At the PBE0-D3(BJ) level, the gas-phase reaction RhF → Rh + F (remark: spin-orbit coupling is treated only roughly) shows a Rh-F distance to the leaving ligand in the reactant of 1.936 Å, a total Wiberg-Mayer bond order to the leaving ligand of 0.60, a relaxed force constant of the bond that breaks of 281 N/m, a Bader charge on the leaving ligand in the reactant of -0.67 e and an electronic dissociation energy to unrelaxed fragments of 407 kJ/mol.